Calculations on Cl diffusion along the coincidence interface of Ru(0001) with Si-terminated 3C-SiC(111) (domain-matched at 4:3 surface unit cells, 30° twist, SiC carrying strains of 1.4% and 1.4%) with r²SCAN (remark: this method missed its lab check; an idealized interface) yield a migration energy of the substitutional chlorine–ruthenium vacancy complex along [21̄1̄0] of 2.80 eV, a migration energy of the substitutional chlorine–ruthenium vacancy complex along [011̄0] of 2.80 eV, an activation energy for migration of the Cl interstitial or interstitialcy along [21̄1̄0] of 1.39 eV and an activation energy for migration of the Cl interstitial or interstitialcy along [011̄0] of 1.39 eV.